Calculated properties

r²SCAN predicts that BaSrMg2Si2 (space group P4mm) has a phonon free energy at 50 K of 32 meV atom⁻¹, a phonon free energy at 100 K of 28 meV atom⁻¹, a phonon free energy at 200 K of 9 meV atom⁻¹, a phonon free energy at 298 K of -20 meV atom⁻¹, a phonon free energy at 600 K of -154 meV atom⁻¹ and a phonon free energy at 1000 K of -389 meV atom⁻¹.
r²SCAN predicts that La$_{2}$O$_{2}$S (space group P6$_{3}$/mmc, no. 194) has a phonon free energy at 50 K of 43 meV atom⁻¹, a phonon free energy at 100 K of 41 meV atom⁻¹, a phonon free energy at 200 K of 27 meV atom⁻¹, a phonon free energy at 298 K of 4 meV atom⁻¹, a phonon free energy at 600 K of -109 meV atom⁻¹ and a phonon free energy at 1000 K of -316 meV atom⁻¹.